* Au2InBi2 (P21/m): GGA-PBEsol enthalpy of formation -0.1 eV per atom
* SrCoPdO6 (P312): PET-OMat-S (machine-learned potential) volume 13 Å3/atom
* CuPt₇ (Fm3̄m), +3% (001) biaxial strain, out-of-plane dimension fixed: r²SCAN computed energy band gap 0.0 eV
* V₃CAs (Cmcm): PET-OMAD-S (machine-learned potential) enthalpy of formation -0.6 eV per atom
* Co₂Fe₃Ni₂ (Imm2): r²SCAN (remark: doubtful: it relaxed to a cell whose proportions differ from the given one's by over 8%) magnetic moment per atom 2.0 μB per atom
* Bi₂Zn₃S₂Cl₈ (C2/m): r²SCAN+D3(BJ) effective mass of electrons 0.76 m₀
* Pd₄MgO₈ (R3̄m): r²SCAN density ρ 5.948 g/cm³, ⟨dNN⟩ 2.037 angstrom, cell parameter a 6.145 angstrom, lattice constant c 14.80 angstrom, average Mg-site bond length (6 nearest neighbors) 2.119 angstrom
* Al₆PtNi₃La (Amm2), same cell size and shape as LaNi₃PtGa₆: r²SCAN-L DOS within ~0.4 eV of EF 0.427 states/eV per atom
* HfTa2WO10 (P4), at 10 GPa: DFT-LDA (remark: doubtful) harmonic mean of the directional hole effective masses 0.577 m₀
* BaRbP (F4̄3m): HSE enthalpy of formation -0.7 eV per atom
* HfSn4S4Se6 (P3m1), -1% biaxial strain in the (0001) plane: DFT-LDA computed lowest direct bandgap 0.705 eV
* PtTiZrHfS₈ (P2/m): HSE computed lowest direct bandgap 1.206 eV, median energy of optical transitions 4.220 eV
* ordered Mo₀.₇₅W₀.₂₅Te₂ (Imm2), +0.75% (010) biaxial strain: r²SCANh computed lowest direct bandgap 1.384 eV
* ZnPd₄La (F4̄3m): DFT-LDA (remark: doubtful: it includes the strain energy of another functional's geometry) total energy with respect to the Cmmm structure 122.6 meV atom⁻¹
* Ir₂TiB₄ (Immm): DFT-LDA DOS within ~0.2 eV of EF 0.331 states/eV per atom
* NiRu₉ (P6̄m2), -2.4% (0001) biaxial strain: GGA-PBEsol volume 13 Å3/atom